First-principles data

orthorhombic Hg₂CdTe₃ [Cmc2₁] was studied in r2SCAN+rVV10 (remark: doubtful: the gap is so narrow that the bands may be crossed or inverted), where its theoretical E_gap equals 0.12 eV.
orthorhombic PtIrRuV [Pmmm] was studied in HSE, where its theoretical E_gap equals 0.00 eV.